tetragonal Ge2NiPd2Ru [P-4m2]
functional: SOGGA
DOS within ~0.2 eV of E_F: 0.785 states/eV per atom
polycrystalline shear modulus in the Voigt-Reuss-Hill approximation: 43.93 GPa
E_Hill: 122.7 GPa
elastic tensor component C11: 215.9 GPa
elastic tensor component C12: 182.7 GPa
elastic tensor component C13: 168.5 GPa

trigonal CdCo2O3 [P3m1]
functional: DFT-r2SCAN
remark: not the ground state
DOS within ~0.2 eV of E_F: 0.484 states/eV per atom
degree of spin polarisation around E_F: -94.42 %
maximum spin magnetic moment on a single atom: 2.523 Bohr magnetons

Ta2NbSi [Ama2]
functional: WC
DOS within ~0.2 eV of E_F: 1.117 states/eV per atom

PdNi3Si4 [Amm2], +2% biaxial strain in the (100) plane
functional: HSE12s
DOS within ~0.2 eV of E_F: 0.196 states/eV per atom

trigonal ordered PbGe0.5Si2.5 [P3m1]
functional: DFT-PBEsol
DOS within ~0.2 eV of E_F: 0.163 states/eV per atom
polycrystalline shear modulus in the Voigt-Reuss-Hill approximation: 32.28 GPa
E_Hill: 82.54 GPa
elastic tensor component C11: 103.8 GPa
elastic tensor component C12: 46.30 GPa
elastic tensor component C13: 31.54 GPa

Co2PtPdSi2 [P4mm], +0.75% uniaxial strain along [110]
functional: DFT-r2SCAN
DOS within ~0.2 eV of E_F: 0.687 states/eV per atom
total energy per atom referenced to zero strain: 0.459 meV atom⁻¹
σ (uniaxial, tension positive): 1.730 GPa

cubic AlF6Sr [Fm-3m], +3.6% biaxial strain parallel to (001), zero out-of-plane strain
functional: DFT-HSE06
DOS within ~0.2 eV of E_F: 1.616 states/eV per atom
total energy per atom referenced to zero strain: 16.64 meV atom⁻¹
direction-averaged in-plane stress σ_ip (positive for tension): 3.403 GPa

TiRh3 [Pm-3m], +3% uniaxial strain along [111]
functional: MS2
DOS within ~0.2 eV of E_F: 0.799 states/eV per atom
Fermi-surface average of v_F: 4.309 10⁵ m/s

orthorhombic palladium diselenide (PdSe2) [Pnnm]
functional: WC
DOS within ~0.2 eV of E_F: 0.542 states/eV per atom

Ni2ZnGe [P4/mmm]
functional: N12
DOS within ~0.2 eV of E_F: 0.420 states/eV per atom
Fermi-surface average of v_F: 6.110 10⁵ m/s

silver (Ag), +1.6% [111] uniaxial strain
functional: SCC-DFTB (tight binding)
DOS within ~0.2 eV of E_F: 0.338 states/eV per atom
Fermi-surface average of v_F: 11.66 10⁵ m/s
total energy per atom referenced to zero strain: 1.291 meV atom⁻¹
σ (uniaxial, tension positive): 1.468 GPa

GeSi7 [R3], on the lattice of SnSi7
functional: DFT-r2SCAN
DOS within ~0.2 eV of E_F: 0.050 states/eV per atom